Computed values

r²SCAN+rVV10 run on sodium europium mercury antimonide NaEuHgSb (#216) finished: net magnetization = 1.75 Bohr magnetons per atom
r2SCAN meta-GGA run on yttrium magnesium nitride Y2MgN (#194) finished: net magnetization = 0.00 Bohr magnetons per atom